Computed values

According to DFT (r2SCAN), monoclinic Mn₂TiO₆ in P2₁, no. 4 has a bulk modulus of 194 GPa.
As measured, Bi2O3 (P21/c) has a band gap of 2.8 eV (approximate). According to hybrid DFT (HSE06), HP-Bi2O3 in P31c has a calculated band gap of 2.63 eV.
According to r2SCAN+U, rhombohedral Sr₆BiFe(BO₃)₆ in R3̄, no. 148 has a density of 4.73 g/cm³ and an energy above competing phases of -12 meV/atom.
At the r2SCAN+rVV10 level, rhombohedral In₂V₂Te₅ in R3̄m, no. 166 shows a formation energy of -0.49 eV per atom.
At the DFT (r2SCAN) level, the (111) face of cubic Sr₂CoPd₆ in Fm3̄m, no. 225 shows a surface energy of 1.12 J/m².
According to DFT (r2SCAN), hexagonal WOs₇ in P6̄m2, no. 187 has a density of 22.10 g/cm³, an energy above competing phases of -3 meV/atom, a cohesive energy of 8.14 eV/atom and a states at Fermi level of 0.63 per eV per atom.
At the DFT (r2SCAN) level, triclinic Mn₆UO₁₂ in P1̄, no. 2 shows a net magnetic moment of 0.42 μB per atom.
At the DFT (r2SCAN) level, trigonal LiMgCr₆GaC₃ in P3m1, no. 156 shows a bulk modulus of 67 GPa.
At the DFT (r2SCAN) level, CoPd7Be8 in Pm-3m shows a formation energy of -0.53 eV per atom.
According to r2SCAN+rVV10, monoclinic B₃N₃I₂ in Cm, no. 8 has a volume of 17.4 Å³ per atom.
According to DFT (r2SCAN), TiMn3Al2Ge2 in P-4m2 has a net magnetic moment of 0.00 μB per atom.
According to r2SCAN+U, tetragonal NaCu₂ScF₈ in P4/mcc, no. 124 has a volume of 11.4 Å³ per atom.